Calculated properties

A sodium interstitial next to a boron substitutional on silicon in α-quartz SiO₂ (charge -1, spin 1/2, about C1 symmetry, nucleus: O with 2 Si at 1.60 to 1.75 Å and 1 Na at 2.23 Å, 1.75 Å from the atom with the most spin) was studied in HSE06 (remark: this charge is never the stable one), where its p contribution to the site's PAW-sphere spin magnetisation equals 0.068 electrons. N on O's site next to N on O's site in HfZrO4 (space group Pc) (polar orthorhombic phase, Hf and Zr in alternate (001) planes, charge -1, spin 1/2, on the O site with 2 Hf and 1 Zr at a mean 2.11 Å and the O site with 2 Hf and 2 Zr at a mean 2.19 Å, about C1 symmetry, nucleus: O with 2 Zr at 2.14 to 2.26 Å and 2 Hf at 2.15 to 2.25 Å, 2.79 Å from the atom with the most spin) was studied in HSE06 (remark: this charge is never the stable one), where its p contribution to the site's PAW-sphere spin magnetisation equals 0.019 electrons. Mg on Zr's site next to N on O's site in monoclinic ZrO2 (space group P21/c) (charge +2, spin 1/2, on the O site with 3 Zr at a mean 2.09 Å, about C1 symmetry, nucleus: O with 1 N at 1.36 Å and 2 Zr at 2.17 to 2.28 Å, 1.36 Å from the atom with the most spin) was studied in HSE06, where its p contribution to the site's PAW-sphere spin magnetisation equals 0.090 electrons. La on Al's site next to Si on Al's site in alpha-Al2O3 (space group R-3c) (charge 0, spin 1/2, about C1 symmetry, nucleus: O with 3 Al at 1.81 to 2.01 Å, 2.35 Å from the atom with the most spin) was studied in HSE06 (remark: this charge is never the stable one), where its p contribution to the site's PAW-sphere spin magnetisation equals 0.058 electrons. A missing gallium atom next to a tin substitutional on gallium in beta-Ga₂O₃ (charge 0, spin 1, on the Ga site with 4 O at a mean 1.84 Å and the Ga site with 4 O at a mean 1.84 Å, about C2h symmetry, nucleus: O with 4 Ga at 1.88 to 2.10 Å, 2.77 Å from the atom with the most spin, mean of 4 alike) was studied in HSE06, where its p contribution to the site's PAW-sphere spin magnetisation equals 0.020 electrons. A gallium substitutional on aluminum next to a carbon substitutional on nitrogen in AlN (charge +1, spin 1, about C1 symmetry, nucleus: N with 3 Al at 1.89 to 1.90 Å and 1 Ga at 1.94 Å, 3.11 Å from the atom with the most spin) was studied in HSE06, where its p contribution to the site's PAW-sphere spin magnetisation equals 0.057 electrons. A nitrogen substitutional on oxygen next to an aluminum substitutional on hafnium in o-HfO₂ (space group Pca2₁) (charge +1, spin 1/2, on the O site with 3 Hf at a mean 2.10 Å, about C1 symmetry, nucleus: O with 3 Hf at 2.03 to 2.13 Å, 2.59 Å from the atom with the most spin) was studied in HSE06 (remark: the electron may be partly the host's own), where its p contribution to the site's PAW-sphere spin magnetisation equals 0.025 electrons. Within HSE06, a silicon substitutional on yttrium next to a calcium substitutional on yttrium in cubic Y₂O₃ (charge -1, spin 1/2, on the Y site with 6 O at a mean 2.28 Å and the Y site with 6 O at a mean 2.28 Å, about C1 symmetry, nucleus: O with 1 Si at 1.66 Å and 3 Y at 2.52 to 2.68 Å, 2.66 Å from the atom with the most spin) (remark: this charge is never the stable one) is found to have a p contribution to the site's PAW-sphere spin magnetisation of 0.007 electrons. Within HSE06, a calcium substitutional on gallium next to a beryllium substitutional on gallium in GaN (charge -1, spin 1/2, about C1 symmetry, nucleus: N with 1 Be at 1.80 Å, 2 Ga at 1.96 to 1.98 Å and 1 Ca at 2.25 Å, with the most spin) is found to have a p contribution to the site's PAW-sphere spin magnetisation of 0.517 electrons.